Compound	Symmetry	System	Functional	Remark	Substitution energy [eV]
ordered GaAs0.8Sb0.2	Cm, No. 8	Si on the As site (Si_As) (site 3 of 4), on 1 of 12 sublattice sites	PBEsol	doubtful	1.06
ordered Al1.5Ga0.5O3	Cm, No. 8	Zn on the Al site (Zn_Al) (site 1 of 3), on 1 of 9 sublattice sites	r2SCAN	doubtful: it includes the strain energy of another functional's geometry	6.38
ordered Sn0.5Ge0.5S2	P3m1, No. 156	In on the Sn site (In_Sn), on 1 of 4 sublattice sites	MACE-MPA-0+D3(BJ) (machine-learned potential)	-	0.52
MoN	Amm2, No. 38	W on the Mo site (W_Mo), -3% biaxial strain in the (10-10) plane, 1/16 doping	PBEsol	-	0.41
ordered Ta0.5Nb0.5N	P-6m2, No. 187	Bi on the Ta site (Bi_Ta), on 1 of 9 sublattice sites	r2SCAN	-	6.70
Chevrel-phase Mo6InSe8	-	B on the Se site (B_Se) (3-fold site), on 1 of 16 sublattice sites	WC	doubtful: it includes the strain energy of another functional's geometry	2.93
ZrCl4	P-1, No. 2	Se on the Cl site (Se_Cl) (1-fold site), on 1 of 24 sublattice sites	rev-vdW-DF2	doubtful: it relaxed to a cell whose proportions differ from the given one's by over 8%	2.96
LaYNb2O8	C2	Re substituting for Nb (site 2 of 2), 1 in 4	PBEsol	doubtful	5.28